Computed values

- reaction Ru(C2H5)Cp(CO)2* → Ru(cyclo[CCHCHCHCH])(C2H5)(CO)2* + H* on Ru(0001) precovered with 1.9 (Cp) per nm², surface cell area 1.59 nm²: optB88-vdW//rev-vdW-DF2 (remark: the same calculation in rev-vdW-DF2 missed its lab check on clean surfaces' barriers) intrinsic activation energy of the surface step, from the adsorbed reactant 0.39 eV, transition-state energy relative to the gas-phase reactant -2.32 eV, transition-state destabilisation relative to the clean surface, both energies referenced to the gas (positive = less stable) 0.03 eV
- Mo(CO)₆* dissociation into Mo(CO)₅* and CO* on O-precovered Mo(110) (11.4 O/nm²), A = 1.75 nm²: optB88-vdW//rev-vdW-DF2 (remark: the same calculation in rev-vdW-DF2 missed its lab check on clean surfaces' barriers; the layer rearranges into a higher form than its reference, and a lower one may exist; the layer has a lower arrangement that the search missed) intrinsic activation energy of the surface step, from the adsorbed reactant 0.51 eV
- CH₂CH(CH₂)O* → CH₂CHCH₂* + O* on Rh(211): r2SCAN+rVV10//rev-vdW-DF2 (remark: the same calculation in rev-vdW-DF2 missed its lab check; the slab's lower magnetic state isn't used) intrinsic activation energy of the surface step, from the adsorbed reactant 0.29 eV
- decomposition of the ZnCl adsorbate to Zn and Cl adatoms on nickel (111): optB88-vdW//rev-vdW-DF2 (remark: the same calculation in rev-vdW-DF2 missed its lab check) intrinsic activation energy of the surface step, from the adsorbed reactant 0.18 eV
- dissociation of adsorbed CH₃CHCH₂N(CH₃)CH₃ into CH₃CHCHN(CH₃)CH₃* and H* on Al-terminated θ-CuAl₂(001): optB88-vdW//rev-vdW-DF2 (remark: the same calculation in rev-vdW-DF2 missed its lab check) intrinsic activation energy of the surface step, from the adsorbed reactant 1.37 eV
- CH₃CH₂I* → CH₃CHI* + H* on Ir(111): RPBE//rev-vdW-DF2 (remark: a reactant or product has no intact minimum) intrinsic activation energy of the surface step, from the adsorbed reactant 0.98 eV, transition-state energy relative to the gas-phase reactant 0.83 eV
- reaction Ru(tmm)(CO)2* → Ru(tmm)(CO)* + CO* on Al-terminated RuAl(100), tmm: trimethylenemethane: rev-vdW-DF2 (remark: this method missed its lab check; a bond is so stretched that an adsorbate may be little more than its pieces; the barrier may be far too high, as the path may not begin at the reactant's lowest pose) intrinsic activation energy of the surface step, from the adsorbed reactant 1.44 eV
- *CCHCHCHCHC → *CCHCHCCHC + *H on C54-TiSi₂(111) (Si-terminated): RPBE//rev-vdW-DF2 (remark: the surface itself rearranges; the barrier may be far too high, as the path may not begin at the reactant's lowest pose) intrinsic activation energy of the surface step, from the adsorbed reactant 1.53 eV
- bond-breaking step that turns adsorbed CH₃CHO into adsorbed CH₃CO plus hydrogen adatom on Co/Si-terminated CoSi₂(110): r2SCAN+rVV10//rev-vdW-DF2 (remark: the same calculation in rev-vdW-DF2 missed its lab check) intrinsic activation energy of the surface step, from the adsorbed reactant 0.73 eV, transition-state energy relative to the gas-phase reactant -1.22 eV
- Rh–ligand bond breaking in Rh(CH₃CH(CH₂)CH₃)Cl₂* to produce RhCl₂* + CH₃CH(CH₂)CH₃* on the Al/Rh-terminated RhAl(110) slab: rev-vdW-DF2 (remark: this method missed its lab check) intrinsic activation energy of the surface step, from the adsorbed reactant 0.80 eV
- the reaction cyclo[C(CH2CH3)CH2CH2CH2CH]* → cyclo[C(CH2CH3)CH2CH2CHCH]* + H* on Ni/Si-terminated NiSi(111): rev-vdW-DF2 (remark: this method missed its lab check) intrinsic activation energy of the surface step, from the adsorbed reactant 1.23 eV, transition-state energy relative to the gas-phase reactant -0.42 eV
- bond-breaking step that turns adsorbed NH₂CH₂CH₂NH₂ into adsorbed NH₂CH₂CH₂NH plus hydrogen adatom on Al/Ni-terminated NiAl(110): r2SCAN+rVV10//rev-vdW-DF2 (remark: the same calculation in rev-vdW-DF2 missed its lab check) intrinsic activation energy of the surface step, from the adsorbed reactant 0.88 eV, transition-state energy relative to the gas-phase reactant -0.83 eV
- the reaction TiCpNCl2* → TiNCl2* + (Cp)* on N/Ti-terminated TiN(100): RPBE//rev-vdW-DF2 intrinsic activation energy of the surface step, from the adsorbed reactant 2.30 eV
- surface decomposition of PH₃* to PH₂* + H* on the Si termination of tetragonal-phase MoSi₂(112): rev-vdW-DF2 (remark: this method missed its lab check; the saddle has no imaginary mode on a rigid slab) intrinsic activation energy of the surface step, from the adsorbed reactant 0.14 eV, transition-state energy relative to the gas-phase reactant -0.47 eV
- CH₂C(O)CHC(O)O(ads) → CH₂C(CH)O(ads) + CO₂(ads) on Cu(111): RPBE//rev-vdW-DF2 intrinsic activation energy of the surface step, from the adsorbed reactant 0.74 eV
- reaction Mo(CH3NCH2)(N(CH3)2)3* → Mo(N(CH3)2)3* + CH3NCH2* on Si-terminated Mo3Si(110): rev-vdW-DF2 (remark: this method missed its lab check) intrinsic activation energy of the surface step, from the adsorbed reactant 0.27 eV
- dissociation of adsorbed CH₃CH into CH₃C* and H* on Si-terminated TaSi₂(10-12): r2SCAN+rVV10//rev-vdW-DF2 (remark: the same calculation in rev-vdW-DF2 missed its lab check) intrinsic activation energy of the surface step, from the adsorbed reactant 0.47 eV
- N(CH₃)₂ transfer from adsorbed Al(N(CH₃)₂)2I to the Al-terminated Al₃Ta(110) surface to leave adsorbed Al(N(CH₃)₂)I: r2SCAN+rVV10//rev-vdW-DF2 (remark: the same calculation in rev-vdW-DF2 missed its lab check) intrinsic activation energy of the surface step, from the adsorbed reactant 1.04 eV, transition-state energy relative to the gas-phase reactant -2.37 eV
- the reaction Mo(NH)(CO)3* → Mo(CO)3* + NH* on Mo/N-terminated β-Mo2N(001): RPBE//rev-vdW-DF2 intrinsic activation energy of the surface step, from the adsorbed reactant 0.61 eV